Calculated properties

interstitial Ga near the a-Al2O3/a-InGaZn4O7 interface, a-Al2O3, 0.2 Å from interface 1, bonding 4 O (charge +3) / 3 O + 2 Zn (charge +1) / HSE06 hybrid DFT (remark: one site in one model; one charge is only metastable; includes a wider rearrangement of the stack; the defect moves or rebonds away from this site; not converged with the cell's size; its depth differs with its charge; this method missed its lab check; includes rebonding) / ε_vert(+2→+3) − E_VBM(a-InGaZn4O7): 0.94 eV / lattice relaxation energy following the vertical +2 → +3 transition: 2.14 eV / mass-weighted distortion ΔQ (+3/+2): 26.9 amu^½ Å
interstitial Ag near the a-HfO2/a-InGaZn4O7 interface, a-InGaZn4O7, 3.7 Å from interface 2, bonding 4 O (charge +5) / 3 O + 3 Zn (charge +1) / HSE06 hybrid DFT (remark: one site in one model; a metastable level; the glass itself may hold the carrier; includes a wider rearrangement of the stack; involves a charge at which the stack's own anions bond to each other; the defect moves or rebonds away from this site; not converged with the cell's size; its depth differs with its charge; includes rebonding) / ε_vert(+5→+4) − E_VBM(a-InGaZn4O7): 2.15 eV / lattice relaxation energy following the vertical +5 → +4 transition: 1.26 eV / mass-weighted distortion ΔQ (+5/+4): 13.4 amu^½ Å